Calculated properties

| compound | space group | method | remark | result |
|---|---|---|---|---|
| Ni4AuGa3 | P4/mmm | r²SCAN | metallic, and in good metals electrons carry most of the heat | κe at 300 K (Wiedemann–Franz, PBEsol) 44 W m⁻¹ K⁻¹; Pugh's ratio B/G 4.02; vl 4.71 km s⁻¹; shear sound velocity 2.04 km s⁻¹; mean sound velocity vm 2.30 km s⁻¹; TD 296 K; glass limit of κ_lat 0.91 W m⁻¹ K⁻¹ |
| Ru₂AmBa₃O₉ | #194 | r²SCAN | - | unsigned on-site spin magnetic moment (Am, w/ SOC) 4.65 Bohr magnetons; unsigned on-site spin magnetic moment (Ru, w/ SOC) 1.21 Bohr magnetons; total spin mag. moment incl. SO coupling 0.84 μB per formula unit |
| La2NiZn7 | P-4m2 | r²SCAN | - | per-atom electron population of the occupied Zn(3d) states 10; centre of gravity of the occupied Zn 3d states with respect to the Fermi energy -7.33 eV |
| Tm₂O₂CN₂ | #164 | r²SCAN | - | mean Bader atomic volume of thulium 12.5 Å^3; mean Bader atomic volume of carbon 7.2 Å^3; mean Bader atomic volume of oxygen 12.8 Å^3; mean Bader atomic volume of nitrogen 17.1 Å^3 |
| Al₅Mg₇Ba | #44 | r²SCAN | - | reflectivity at 450 nm 77 %; reflectivity at 550 nm 77 %; reflectivity at 633 nm 77 %; reflectivity at 650 nm 77 % |
| Sc₅TeSe₄ | #71 | r²SCAN | - | interband ε2 at 3 eV 2.2; interband ε2 at 5 eV 8.7 |
| monoclinic Li2ZrO3 | C2/c | r²SCAN | - | electron effective mass in a direction tilted 31 degrees from the perpendicular to the ab plane 0.53 m₀; me* along b 0.67 m₀; effective electron mass at 31° to the a direction 2.5 m₀ |
| UBi₂Rb₃Te₆ | #12 | r2SCAN+rVV10 | - | E_hull 1 meV per atom; E_coh per atom 3.28 eV/atom; ρ_calc 6.01 g cm⁻³; formation energy with SOC -0.844 eV/atom |